1. trigonal BaBi2O6 (space group P-31m): PBEsol K0 75 GPa
2. tetragonal TaMoNb4W6 (space group I4/mmm): HSE06 K0 263 GPa